(01-15)-oriented LuCuO2 surface [No. 166], a half layer of LuO2 termination above Cu, from the bulk band edges
functional: r2SCAN
electron affinity: 2.57 eV

(110)-oriented MgZn3Te4 surface [No. 121], MgZnTe2 termination above Te, from the bulk band edges
functional: r2SCAN+rVV10
electron affinity: 3.48 eV

(10-11)-oriented ilmenite-type manganese metagermanate surface [No. 148], O termination above Ge, from the bulk band edges
functional: r2SCAN+U
electron affinity: 4.40 eV

(11-20)-oriented Mg3Ga2S6 surface [No. 146], Ga2S3 termination above S, from the bulk band edges
functional: HSE06
electron affinity: 3.80 eV